## LiBaAlBi2 (I-4m2, no. 119)
DFT-PBEsol results
formation energy: -0.6 eV/atom

## BiRhF6 (R-3, no. 148)
DFT-r2SCAN results
elastic Debye temperature: 226.8 K

## β-ZrSi (Cmcm), +2.4% uniaxial strain along [010]
PET-OMat-S (machine-learned potential) results
lowest optical phonon at the zone centre (negative if imaginary): 147.4 cm⁻¹

## Au2Ge2BiSb (Pm, no. 6)
DFT-r2SCAN results
remark: without LO-TO splitting
highest zone-center phonon frequency: 150 cm-1